Calculated properties

formula	space group	system	method	remark	result
reaction AlH(CH3)2* → AlH(CH3)* + CH3* on Al/Sc-terminated Al3Sc(111) precovered with 2.5 Me-amd per nm²	-	2.03 nm² cell, Me-amd: N,N'-dimethylacetamidinate	harmonic transition-state theory on r²SCAN+rVV10//rev-vdW-DF2	the same calculation in rev-vdW-DF2 missed its lab check on clean surfaces' barriers; the barrier may be too high, as the path starts above the reactants' lowest state; the surface itself rearranges; the layer rearranges into a higher form than its reference, and a lower one may exist	log₁₀ of the forward rate constant kf (s⁻¹) at 200 °C -0.1; log₁₀ of the forward rate constant kf (s⁻¹) at 300 °C 2.1; log₁₀ of the forward rate constant kf (s⁻¹) at 400 °C 3.5; log10(k_rev/s⁻¹) at 300 °C, per site at unit coverages 4.6; log10(reaction probability per collision from the gas) at 300 °C, site blocking by the layer ignored -0.2
gas-phase Si2H6 oxidative addition to Ir(Me-amd)(CO) (product Ir(Me-amd)(SiH3)2(CO))	-	Me-amd: N,N'-dimethylacetamidinate	PBE0-D3(BJ)//ωB97X-D3(BJ)	the same calculation in ωB97M-V missed its lab check on transition metals' reaction enthalpies	ΔH of reaction at 298 K -286.7 kJ mol⁻¹
amorphous SiO2 with 4.1 OH per nm²	-	band of the bend of OH bonded to Si (mixed with the Si-O stretch of OH bonded to Si; motion of the slab's own bonds; the highest in wavenumber of 3 such; 2 modes per cell) at the reacting site before the step O-H* + O-Si(nPr)Cl2* → (O)2Si(nPr)Cl* + HCl (earlier: Si(nPr)Cl3 binds at O-H and loses Cl as HCl), 1.5 nm² cell	PBEsol	not checked against measurements; one small patch, and a learned potential made the glass; rough, from few k-points	IR intensity per cell summed over both in-plane directions 180 km/mol
reaction Ti(CH3)2Cp2* → Ti(cyclo[CCHCHCHCH])(CH3)2(Cp)* + H* on Si/Ti-terminated C54-TiSi2(131) (axes a < b < c)	-	-	rev-vdW-DF2	-	r(C···H) of the scissile bond in the transition structure 1.62 Å; absolute value of the transition-state imaginary frequency, frozen slab 835 1/cm; q_Bader(ads) at the TS -0.66 e; zero-point energy correction to the forward activation energy -0.18 eV
gaseous SiH3(CH2SiMe3)	-	name: (trimethylsilylmethyl)silane	binary-encounter-Bethe (BEB) theory on G0W0 levels//ωB97X-D3(BJ)	not checked against measurements	electron kinetic energy at the ionisation cross-section peak (E_peak) 66 eV
the reaction Si2H6* + Br* → SiH3SiH2* + HBr* on Si-terminated Mo3Si(110) precovered with 7.4 Br per nm²	-	1.35 nm² cell	harmonic transition-state theory on rev-vdW-DF2	this method missed its lab check on clean surfaces' barriers; the layer rearranges into a higher form than its reference, and a lower one may exist; an adsorbed state may be short-lived; the barrier may be too low, as DFT didn't follow the whole path	log10(k_rev/s⁻¹) at 300 °C, per site at unit coverages 3.0
diamond(100)-(2×1) surface whose dimer atoms each carry one F	-	etch step (*C)2CF2 + H(g) → (*C)CHF2 + *C• (H• breaking the C-C back bond; once the site has reacted with 1 F2), lateral cell area of 1.01 nm²	transition-state theory on ωB97M-V//r²SCAN+rVV10	r2SCAN+rVV10 missed its lab check on barriers; semilocal DFT tends to lower or remove radicals' barriers	log10 of the gas-surface reaction rate per open site in s⁻¹ at 1 Torr and 25 °C, gas phase as the initial state -26.1; log10 of the gas-surface reaction rate per open site in s⁻¹ at 1 Torr and 250 °C, gas phase as the initial state -12.8; log10 of the gas-surface reaction rate per open site in s⁻¹ at 1 Torr and 600 °C, gas phase as the initial state -5.8
near-interface trivalent silicon (two Si back bonds, one O back bond), Al2O3 on Si(001)	-	0.6 Å into the Si from interface 2, the lower (001) face of Si against Al2O3, total charge 0, reaction: Si-F + H2O → Si-OH + HF	HSE06	one path at one site in one model; an end point may not be fully relaxed; not checked against measurements	ETS − EIS 1.97 eV
Ir self-diffusion along the Σ5 (210)[001] symmetric tilt grain boundary in fcc Ir	-	-	r2SCAN	this method missed its lab check	vacancy migration barrier along [001] (Ir vacancy) 1.34 eV; vacancy migration barrier along [1-20] (Ir vacancy) 1.61 eV; Ir SIA migration energy along [001] 1.10 eV; Ir SIA migration energy along [1-20] 1.54 eV
H_int inside the layer in free-standing GaSe monolayer	-	-	r²SCAN+rVV10	not checked against measurements	defect formation energy in the neutral charge state, with the chemical potential set by H2 gas 1.56 eV
fluorinated m-HfO2(-111) with 18.3 F/nm²	-	ligand transfer F* + AlCl(CH3)2 → CH3* + AlFCl(CH3), which hands CH3 to a top Hf atom (originally bonded to 5 F and 3 O), lateral cell area of 1.31 nm²	RPBE//r²SCAN+rVV10	not checked against measurements; the starting site has a lower form; the surface is metastable, as it has a lower form	energy of the deepest well located, relative to the separated reactants -1.40 eV
monoclinic ZrO2	P21/c	Al on Zr's site next to Ga on Zr's site, charge -1, spin 1/2, about C1 symmetry, nucleus: O with 1 Al at 1.95 Å and 2 Zr at 2.04 to 2.05 Å, 2.38 Å from the atom with the most spin	HSE06	this charge is never the stable one	smallest-magnitude principal value of the ¹⁷O hyperfine tensor -6.98 MHz; intermediate-magnitude principal value of the ¹⁷O hyperfine tensor -7.31 MHz; largest-magnitude principal value of the ¹⁷O hyperfine tensor -63.3 MHz; core spin-polarisation contribution to A_iso(¹⁷O) 15.6 MHz